First-principles data

PBEsol predicts that the (11-20) surface of TaNb2VN4 (P-6m2) (7.2 Å film) (remark: doubtful) has a magnetic moment per atom of 0.04 μ_B/atom.